DFT results

tetragonal Cs2PdHgCl6 (space group I4/mmm), K(Cs), 1 out of 6 by r2SCAN -> lattice parameter a 7.468 Å, unit cell dimension c 10.71 Å, average distance from the dopant site to its 12 nearest neighbors 3.733 Å, relative change in mean atomic volume -0.997 %
hexagonal LaTiGe3 (space group P6_3/mmc), Y(La), 1 out of 6 by PBEsol -> substitutional energy 0.6 eV
rhombohedral NiPbF6(10-10) surface (space group R-3), 6.0 Å thick layer by r2SCAN -> ionisation energy 8.3 eV
tetragonal BaNiPdP4 (space group I-4m2) by HISS+SOC -> mixing energy relative to BaPd2P4 and BaNi2P4 in the I4/mmm structure 22.01 meV per atom
PtAg3 (space group I4/mmm), (100) surface, 4.0 Å film by EAM (force field) -> surface energy γ 1.3 J/m²
monoclinic BaSrCa2Zn4Sn4 (space group C2/m) by r2SCAN (remark: doubtful: it relaxed to a cell whose proportions differ from the given one's by over 8%) -> electronic DOS in a window of about ±0.4 eV centered on the Fermi energy 0.219 states/eV per atom
tetragonal CaNi4AsP2 (space group P4/mmm), neutral As(P), 32-atom supercell, referenced to the pure elements by PBEsol -> E_form 0.7 eV
BaCu (space group R-3m), neutral Cu vacancy, 28-atom cell by PBEsol (remark: doubtful: the average over energy may be far from the value at the Fermi level itself, and can even change the other way) -> electronic DOS in a window of about ±0.4 eV centered on the Fermi energy 0.786 states/eV per atom
rhombohedral La6IrCoPt2 (space group R3), neutral La(Pt) (next to 1 Ir and 6 La), 30-atom supercell, referenced to the pure elements by optB88-vdW (remark: doubtful: it includes the strain energy of another functional's geometry) -> E_form 3.6 eV
Zr4AuN3 (space group P63/mmc) by mBEEF -> electronic DOS in a window of about ±0.4 eV centered on the Fermi energy 0.405 states/eV per atom
Ta4W5 (space group P-3m1), (10-10) surface, 15.7 Å film by PBEsol -> surface energy γ 3.6 J/m²
hexagonal Ti2Al (space group P-62m), neutral V(Al), 36 atoms per supercell by r²SCAN+D3(BJ) -> electronic DOS in a window of about ±0.4 eV centered on the Fermi energy 0.840 states/eV per atom